First-principles data

HSE06 run on CsInMo2O8 (P-3m1) finished: volume = 20.7 Å³/atom
r2SCAN run on CdCu₂S₃SeSn (Cm), ordering with Cm symmetry, 50% of pairs unlike finished: volume = 22.2 Å³/atom